First-principles data

Formula  System  Functional  Remark  ²H nuclear quadrupole coupling constant C_Q for H on O coordinated to 1 In and 2 Zn (mean absolute value, 14 sites) [MHz]
amorphous InGaZnO₄  hydroxyl's H at interstitial H (charge -1; with two electrons trapped on metals)  LAK on r²SCAN geometries  such values missed their lab check, which had only other elements; a learned potential made the glass; some sites may ionize in a larger cell; some sites aren't minima in HSE06; most sites include a lasting rearrangement of the glass; most sites are probably less stable than at charge +1  0.257